Computed values

* zinc-blende ZnS: DFT-HSE06 calculated energy band gap 3.24 eV [experimental value: band gap 3.7 eV (zincblende, 300 K)]
* InAl4PAs4 [R3m]: PET-OMat-S+D3(BJ) (machine-learned potential) (remark: without LO-TO splitting) highest-frequency Γ mode without LO–TO splitting 438 cm-1
* Li2BaMg2Ge2 [R-3m]: SOGGA formation energy -0.44 eV atom⁻¹
* Mn2AlGe [I4mm], +2% strain applied along the [110] axis: AM05 volume per atom 13.3 A^3/atom
* K2PdF3Br [Amm2]: DFT-r2SCAN (remark: doubtful) harmonic mean of the directional hole effective masses 1.612 m0
* Mg2Ni [C2/m]: PBEsol+DMFT largest long-lived d-shell local moment in the paramagnetic state 0.061 Bohr magnetons, largest instantaneous d-shell moment m_inst 0.834 Bohr magnetons, quasiparticle mass renormalisation 1.156
* ZnIn4As4S [R3m]: DFT-PBEsol formation energy -0.26 eV atom⁻¹
* La2Pd2SiAs [P-6m2]: DFT-PBEsol D(E) averaged from about 0.2 eV below to about 0.2 eV above EF 0.570 states/eV per atom, shear modulus (VRH average) 36.25 GPa, E_VRH 97.12 GPa, elastic modulus C11 173.6 GPa, elastic modulus C12 106.8 GPa, elastic modulus C13 68.61 GPa